amorphous Si53Al40Zr7 oxide
functional: r2SCAN+rVV10
remark: a learned potential made the glass; this method failed its lab check; its conductivities tend to be low
thermal conductivity at 300 K from Allen-Feldman theory: 0.927 W m-1 K-1
thermal diffusivity κ/(ρc) at 300 K: 0.479 mm²/s